Simulation summary

Q: What does r²SCAN+rVV10 give for a bilayer of GaSe-type In2SSe (S-In-In-Se from the bottom) sliding from AbbA BaaB to AbbA CbbC stacking (sites lettered from the bottom, anions in capitals) (remark: not checked against measurements)?
A: The magnitude of the electrostatic potential step across a lone GaSe-type In2SSe layer on this lattice is 0.173 V, the change in the electrostatic potential step (vacuum above minus below) is 18.4 mV, the switchable 2D polarization (half the magnitude of the change in the vertical dipole per area) is 0.082 pC/m, the interlayer binding energy (in AbbA BaaB stacking) is 14.92 meV/Å², the sliding barrier (out of AbbA BaaB stacking) is 19.45 meV per unit cell and the sliding barrier per area (out of AbbA BaaB stacking) is 1.455 meV/Å².